First-principles data

crystal & space group & method & remark & energy of mixing ΔE_mix (reference states: Cd2Hg3STe4 and Zn2Hg3STe4, both in space group R3m) [meV/atom] \\
\hline
ordered Zn0.3Cd0.1Hg0.6S0.2Te0.8 & Cm, #8 & PET-OMat-S (machine-learned potential) & doubtful: the cell and its end members may not have kept one structure & -11.68 \\